Within r2SCAN, SrMg5Pd2 [Immm] is found to have a unit-cell parameter a of 4.321 Å, a unit cell dimension b of 8.168 Å, a cell parameter along the c axis of 10.39 Å, a ρ of 3.823 g/cm³, a mean nearest-neighbour (NN) spacing of 2.760 Å and a mean Mg–neighbor distance (2 nearest neighbors) of 2.723 Å.
MgLaCu₂ [Fm-3m, no. 225] (ε_biax = +3.6% in the (111) plane) was studied in r2SCAN, where its unit-cell parameter a equals 6.967 Å, its ρ equals 5.720 g/cm³, its mean nearest-neighbour (NN) spacing equals 2.783 Å, its min. Mg–1NN distance equals 2.706 Å, its distance from magnesium to the furthest atom in its first coordination sphere equals 3.120 Å and its out-of-plane strain normal to (111) equals -3.368 %.